Calculated properties

Task: estimate the r²SCAN result for N on O's site in amorphous InGaZnO4 of low density (4.75 g/cm³) (at an O site originally bonded to Ga at 1.82 Å, In at 2.07 Å, In at 2.17 Å, Fermi level at the conduction band minimum, against ½N2 and ½O2) (remark: a learned potential made the glass; not checked against measurements, and a related check on crystals missed; one site in one model).
Answer: energy of formation for charge state +1 6.18 eV and energy of formation for charge state -1 4.49 eV